At the optB88-vdW//rev-vdW-DF2 level, atomic Al adsorbed on Al-terminated RuAl(100) precovered with 20.5 O per nm² (1.07 nm² cell) (remark: the same calculation in rev-vdW-DF2 missed its lab check on clean surfaces; the surface itself rearranges; an adsorbed state may be short-lived; the layer has a lower arrangement that the search missed; may include a further rebuilding of the surface) shows a formation energy with respect to Al(s) of -2.75 eV and a ΔΔE_ads vs. clean surface (positive = weaker binding) of -3.43 eV.
At the RPBE//rev-vdW-DF2 level, the CCHCCHCO/Ru(0001) adsorption system (remark: the same calculation in rev-vdW-DF2 missed its lab check) shows an energy of formation from CH₄(g), H₂O(g) and H₂(g) of 6.91 eV.